Computed values

- Zn4PtMg5 (space group P4/mmm, no. 123), neutral Pt on the Zn site (8-fold site), cell size N_atoms = 40: r2SCAN+SOC average DOS within approximately ±0.4 eV of the Fermi level 0.292 states/eV per atom
- NbW3CN3 (space group Cm), Sb substituting for W (next to 1 C and 5 N), 1 in 9: r2SCAN+SOC average DOS within approximately ±0.4 eV of the Fermi level 0.328 states/eV per atom
- Al3Cu2Ba (space group Cmcm, no. 63), Zn-for-Cu substitution, 1 of 8 replaced: HSE06 average DOS within approximately ±0.4 eV of the Fermi level 0.213 states/eV per atom
- Zn5AgPt4 (space group P4/mmm, no. 123), neutral Pt monovacancy (site 2 of 2), cell size N_atoms = 40: PBEsol average DOS within approximately ±0.4 eV of the Fermi level 0.245 states/eV per atom